[DFT (PBEsol)] AgInSn (P2/m, No. 10): bulk modulus = 62 GPa
[AM05] BaCuPS₄(100) (I4̄, No. 82), 10.1 Å thick layer: valence band maximum below the vacuum level = 4.86 eV
[DD-RSH-CAM] MgHgTe2 (Pmn21): theoretical largest energy gap near the Fermi level = 1.540 eV, theoretical energy of the lowest unoccupied state relative to the highest occupied state = 1.540 eV
[r2SCAN meta-GGA] gamma′-TiCo₃, Pt substitutional on Co (PtCo), 1 of 24 replaced (remark: doubtful): near-Fermi-level density of states (DOS, window half-width ≈ 0.4 eV) = 0.723 states/eV per atom, spin polarisation of the electronic states near the Fermi level = -86.46 %, net spin magnetisation per cell = 22.11 Bohr magnetons, largest on-site spin moment = 1.400 Bohr magnetons
[r2SCAN+D3(BJ)] cinnabar-type HgSe (P3221), Bi substituting for Se, 1 in 12: net spin magnetisation per cell = 1 Bohr magnetons, largest on-site spin moment = 0.296 Bohr magnetons
[DFT (PBEsol)] InGaP₂ (R3m, No. 160), neutral P vacancy defect (VP) (site 7 of 8), 48-atom host supercell, chemical potentials taken from the elemental phases: defect formation energy = 3.03 eV
[r2SCAN meta-GGA] RuCoGaGe (F-43m), (110) surface, 8.3 Å film: near-Fermi-level density of states (DOS, window half-width ≈ 0.2 eV) = 0.504 states/eV per atom
[HSEsol] Hf₂Pt₂InSb(110) (I4̄2d, No. 122), 4.5 Å thick layer (remark: doubtful: it includes the strain energy of another functional's geometry): surface formation energy = 1.88 J m-2
[r2SCAN meta-GGA] calcium nitride fluoride(001) (Fd3̄m, No. 227), 12.3 Å thick layer: electron affinity χ = 1.31 eV
[DFT-LDA] PdAu4In (C2/m), (100) surface, 8.7 Å film: work function = 5.06 eV
[BEEF-vdW] CaSc4Se5 (C2/m), Hf substituting for Sc (site 1 of 2), 1 in 12: near-Fermi-level density of states (DOS, window half-width ≈ 0.4 eV) = 0.508 states/eV per atom
[r2SCAN meta-GGA] MnPd₄Al₅ (P4/mmm, No. 123): lattice parameter a = 3.014 Å, cell length c = 15.65 Å, calculated density = 7.192 g/cc, mean nearest-neighbour distance = 2.639 Å, separation of the closest pair of atoms = 2.630 Å
[r2SCAN+rVV10] Sc₃Ir₂Co (P3̄m1, No. 164), neutral Ir vacancy defect (VIr) (site 2 of 3), calculated in a cell of 36 atoms: near-Fermi-level density of states (DOS, window half-width ≈ 0.4 eV) = 0.433 states/eV per atom, spin polarisation of the electronic states near the Fermi level = -4.63 %, net spin magnetisation per cell = 2.921 Bohr magnetons, largest on-site spin moment = 1.358 Bohr magnetons
[BLYP] Ru₆IrAg (P4/mmm, No. 123), neutral Ru on the Ag site (RuAg), calculated in a cell of 32 atoms: near-Fermi-level density of states (DOS, window half-width ≈ 0.4 eV) = 1.155 states/eV per atom
[HSE06+D3] BiSeI (P21/m): effective mass of electrons = 0.26 m₀
[DFT (PBEsol)] L12 MnNi₃ (Pm3̄m, No. 221), As substitutional on Ni (AsNi), 1 of 24 replaced: near-Fermi-level density of states (DOS, window half-width ≈ 0.4 eV) = 0.981 states/eV per atom, spin polarisation of the electronic states near the Fermi level = 19.16 %, largest on-site spin moment = 3.147 Bohr magnetons